DFT results

Formula, Symmetry, System, Theory, Remark, Result
ferroelectric lithium tantalate, #161, "Br_O center, with the pure elements as reservoirs", r2SCAN with HSE06 band edges, not checked against measurements, midgap formation energy 4.03 eV; stable charge state q at midgap EF 1 e
BiSbTe₃, #10, "Niᵢ center, an ordered alloy, with the pure elements as reservoirs", rev-vdW-DF2 with HSE06 band edges, an unsure finite-size correction; a lower state may be missing; not checked against measurements, midgap formation energy 0.59 eV; stable charge state q at midgap EF 0.00 e
Aurivillius-phase SrBi2Ta2O9, Cmc21, "Cr on Bi's site, with the pure elements as reservoirs", r2SCAN with HSE06 band edges, not checked against measurements, midgap formation energy -1.07 eV; stable charge state q at midgap EF 0.00 e
ordered Mg₀.₅Zn₀.₅O, #26, "Ba_Zn center, an ordered alloy, with the pure elements as reservoirs", r2SCAN with HSE06 band edges, not converged with the cell's size; not checked against measurements, midgap formation energy -0.51 eV; stable charge state q at midgap EF 0.00 e
indium antimonide-I, -, "Nb_In center, with the pure elements as reservoirs", rev-vdW-DF2 with HSE06 band edges, an unsure finite-size correction; a lower state may be missing; not checked against measurements, midgap formation energy 2.04 eV; stable charge state q at midgap EF 1 e
Al₇BN₈, #8, "Ruᵢ center, an ordered alloy, with the pure elements as reservoirs", r2SCAN with HSE06 band edges, a lower state may be missing; not checked against measurements, midgap formation energy 4.79 eV; stable charge state q at midgap EF 0.00 e
boron nitride, #216, "Cd_B center, with the pure elements as reservoirs", r2SCAN with HSE06 band edges, not converged with the cell's size; not checked against measurements, midgap formation energy 11.32 eV; stable charge state q at midgap EF -1 e
ordered Ga₀.₂₅Al₀.₇₅P, #215, "Si_P center, an ordered alloy, with the pure elements as reservoirs", rev-vdW-DF2 with HSE06 band edges, not checked against measurements, midgap formation energy 2.17 eV; stable charge state q at midgap EF -1 e
zinc-blende BP, F-43m, "Mn on B's site, with the pure elements as reservoirs", r2SCAN with HSE06 band edges, not checked against measurements, midgap formation energy 3.02 eV; stable charge state q at midgap EF 0.00 e
alpha-arsenic telluride, -, "Ptᵢ center, with the pure elements as reservoirs", r2SCAN+rVV10 with HSE06 band edges, a lower state may be missing; not checked against measurements, midgap formation energy 0.30 eV; stable charge state q at midgap EF 0.00 e
rhombohedral barium titanate, -, "K_Ba center, with the pure elements as reservoirs", rev-vdW-DF2 with HSE06 band edges, not checked against measurements, midgap formation energy 3.37 eV; stable charge state q at midgap EF -1 e
tetragonal hafnium oxide, -, "Si_O center, with the pure elements as reservoirs", HSE06 hybrid DFT, an unsure finite-size correction; not checked against measurements, midgap formation energy 1.28 eV
arsenic triselenide, #12, "Niᵢ center, with the pure elements as reservoirs", HSE06 hybrid DFT, a lower state may be missing; a hybrid suits this metal reservoir poorly; not checked against measurements, midgap formation energy -0.12 eV; stable charge state q at midgap EF 2 e; formation energy at the VBM for charge state +2 -1.14 eV
ordered AlSb₀.₁₂₅As₀.₈₇₅, #216, "Arᵢ center, an ordered alloy, with the pure elements as reservoirs", rev-vdW-DF2 with HSE06 band edges, a lower state may be missing; not checked against measurements, midgap formation energy 3.82 eV; stable charge state q at midgap EF 0.00 e
zinc-blende AlP, -, "Al-site Bi, using elemental reference phases for the atomic chemical potentials", HSE06 hybrid DFT, not checked against measurements, midgap formation energy 3.18 eV; stable charge state q at midgap EF 1 e; formation energy at the VBM for charge state +2 1.30 eV; formation energy at the VBM for charge state +1 2.04 eV; formation energy at the VBM for charge state 0 3.37 eV
ordered AlSb₀.₇₅As₀.₂₅, #215, "N_As center, an ordered alloy, with the pure elements as reservoirs", rev-vdW-DF2 with HSE06 band edges, not checked against measurements, midgap formation energy 0.33 eV; stable charge state q at midgap EF 0.00 e
MgZn3Se4, P-43m, "S on Se's site, an ordered alloy, with the pure elements as reservoirs", r2SCAN with HSE06 band edges, not checked against measurements, midgap formation energy -0.23 eV; stable charge state q at midgap EF 0.00 e
cubic cadmium telluride, -, "Pb_Cd center, with the pure elements as reservoirs", r2SCAN+rVV10 with HSE06 band edges, not checked against measurements, midgap formation energy 1.02 eV; stable charge state q at midgap EF 0.00 e
ordered Ga₀.₈₇₅Al₀.₁₂₅As, #216, "Pb_Ga center, an ordered alloy, on the 4a site with 4 As neighbours at a mean 2.46 Å, with the pure elements as reservoirs", rev-vdW-DF2 with HSE06 band edges, not checked against measurements, midgap formation energy 1.73 eV; stable charge state q at midgap EF 1 e
bixbyite scandium oxide, -, "Niᵢ center, with the pure elements as reservoirs", rev-vdW-DF2 with HSE06 band edges, a lower state may be missing; not checked against measurements, midgap formation energy 3.11 eV; stable charge state q at midgap EF 1 e
wurtzite BeO, P63mc, "interstitial Pd, with the pure elements as reservoirs", rev-vdW-DF2 with HSE06 band edges, a lower state may be missing; not checked against measurements, midgap formation energy 10.86 eV; stable charge state q at midgap EF 0.00 e
Ge4SeS3, P-1, "Sn on S's site, an ordered alloy, on the 2i site with 3 Ge neighbours at a mean 2.43 Å, with the pure elements as reservoirs", rev-vdW-DF2 with HSE06 band edges, not checked against measurements, midgap formation energy 2.35 eV; stable charge state q at midgap EF 0.00 e
rhombohedral antimony telluride, -, "Mnᵢ center, with the pure elements as reservoirs", rev-vdW-DF2 with HSE06 band edges, an unsure finite-size correction; a lower state may be missing; not checked against measurements, midgap formation energy 0.81 eV; stable charge state q at midgap EF 2 e
zircon-type hafnium silicate, -, "Nb_Si center, with the pure elements as reservoirs", HSE06 hybrid DFT, a hybrid suits this metal reservoir poorly; not checked against measurements, midgap formation energy 2.48 eV; stable charge state q at midgap EF 1 e; formation energy at the VBM for charge state +1 -1.14 eV; formation energy at the VBM for charge state 0 3.67 eV; formation energy at the VBM for charge state -1 9.47 eV; formation energy at the VBM for charge state -4 28.93 eV